DFT results

1. asymmetric Σ3 [1-10] tilt boundary of a (110)/(114) bicrystal of bcc Nb: LAK + Landauer transport (remark: the same calculation in r2SCAN missed its lab check) resistance-area product 0.574 fΩ m², mean reflection coefficient for electrons arriving from the (110) grain 50.8 %, mean reflection coefficient for electrons arriving from the (114) grain 52.6 %, Landauer conductance per unit cross-sectional area 0.9016 ×10¹⁵ S/m²
2. gas-phase dissociation Si(NH2)(OMe)2 → Si(NH2)(OMe) + OCH3: CCSD(T)//ωB97X-D3(BJ) (remark: not checked against measurements) bond cleavage energy at 0 K 2.81 eV
3. HfO2 with the monoclinic P21/c structure, Pb acceptors on 9.38% of the cation sublattice, O-site vacancies (4.69%) providing charge compensation, fully relaxed Hf29Pb3O61 supercell, one special quasi-random structure: DFT (PBEsol) (remark: not checked against measurements) E − E_Pca2_1 -19.1 meV per formula unit
4. Mo native oxide, modeled as a-MoO3 with 4.1 OH/nm², reaction Ru(tmm)(CO)3 → Ru(tmm)(CO)2* + CO (Ru(tmm)(CO)3 = tricarbonyl(trimethylenemethane)ruthenium) at a full inhibitor layer of 3-hexyne (bound by hexyne + H* → C6H11*; 2.7 per nm²), cell footprint 1.46 nm²: optB88-vdW//r²SCAN+rVV10 (remark: not checked against measurements; one patch of a glass that a learned potential made) E(adsorbed products) − E(separated reactants) 0.91 eV, ΔEr for non-interacting reactants going to non-interacting products 1.08 eV
5. isolated neutral Cr–Ni atom pair, ΔE = E_pair − ΣE_atom, lowest electronic state identified: scalar-relativistic CCSD(T) (remark: not checked against measurements) energy relative to the separated atoms at R = 0.6 Å 571.2 eV, energy relative to the separated atoms at R = 0.7 Å 312.6 eV, energy relative to the separated atoms at R = 0.8 Å 181.3 eV, energy relative to the separated atoms at R = 0.9 Å 108.2 eV, energy relative to the separated atoms at R = 1 Å 64.21 eV, energy relative to the separated atoms at R = 1.1 Å 37.81 eV
6. beta-silicon nitride, P-H pair (P(Si)–H(i)), defect charge 0, Cs point symmetry: r2SCAN meta-GGA H-N bond distance at the defect site 1.004 Å, H···N distance from the defect H atom to the nearest acceptor it points toward 2.252 Å, net spin magnetic moment 0 μ_B
7. formation of the [TaOCl(OH)3(H2O)]⁻ anion by H⁺ release from aqueous [TaCl(OH)4(H2O)]: DLPNO-CCSD(T)/CBS//B3LYP-D4 plus ωB97M-V/SMD solvation with no outer waters and a literature proton hydration energy (remark: the same calculation in ωB97M-V/SMD missed its lab check; the method's mean absolute error on like measurements is 4.4 log units) ionisation constant pKa at 25 °C 1.6
8. a-HfO2 (6.7 OH/nm²), reaction O-H* + MoOF4 → O-MoOF3* + HF, cell footprint 1.19 nm²: r²SCAN+rVV10 (remark: not checked against measurements; one patch of a glass that a learned potential made) E(adsorbed products) − E(separated reactants) -1.47 eV, ΔEr for non-interacting reactants going to non-interacting products -0.68 eV, ΔE_rxn (separated reactants → separated products, surface annealed) -1.46 eV, energy cost of desorbing the volatile by-product 0.79 eV